Calculated properties

CaNiSnN2 in R3m was studied in r2SCAN, where its density equals 5.66 g/cm³, its energy above competing phases equals 236 meV/atom and its cohesive energy equals 4.20 eV/atom.